Calculated properties

Q: What does DFT-r2SCAN give for SrZnTeO5 [C2/c, no. 15] (remark: elastically unstable)?
A: The density ρ is 5.52 g/cm^3.

Q: What does r2SCAN+rVV10 give for silicon ditelluride (SiTe2) [Ibam, no. 72]?
A: The density ρ is 4.54 g/cm^3.
Measurements on SiTe2 (phase not stated) find a density of 4.39 g/cm³.

Task: estimate the DFT-r2SCAN result for Ba2SrCrN4 [Pmmn, no. 59] (remark: elastically unstable).
Answer: density ρ 5.32 g/cm^3

Task: estimate the r2SCAN+rVV10 result for lead telluride (PbTe) [Cmcm, no. 63].
Answer: density ρ 8.23 g/cm^3
As measured, PbTe (NaCl structure, Fm-3m) has a density of 8.25 g/cm³.

Task: estimate the r2SCAN+rVV10 result for PtCOCl2 [P4_2/m, no. 84] (remark: elastically unstable).
Answer: density ρ 4.69 g/cm^3

Q: What does r2SCAN+U give for Mn2AsO6 [P42/mnm]?
A: The density ρ is 5.37 g/cm^3.

Task: estimate the r2SCAN+rVV10 result for IrOF2 [Pca2_1, no. 29] (remark: elastically unstable).
Answer: density ρ 9.09 g/cm^3

Q: What does r2SCAN+U give for Pb2MnReO6 [C2/m, no. 12]?
A: The density ρ is 9.57 g/cm^3.